DFT results

Calculations on a surface O atom (bonded to H and Ga, and to Sn of the adsorbate; 1.1 Å below the adsorbate-free surface's top heavy atom) beside intact adsorbed Sn(NMe2)4 on amorphous InGaZnO4 surface with OH at an areal density of 6.9 nm⁻² (coverage 0.86 × 10¹⁴ cm⁻²) with HSE06 ΔSCF on r2SCAN+rVV10 geometries (remark: its lab check passed, but had no case like this; one small patch, and a learned potential made the glass; the surface is metastable, as it has a lower form; at best metastable, as a reacted form is lower) yield a core-level O 1s binding energy (from the vacuum level of the adsorbate-free surface, calibrated to one measured line) of 536.49 eV and a core-level O 1s binding-energy shift (relative to the substrate's own line) of 1.95 eV.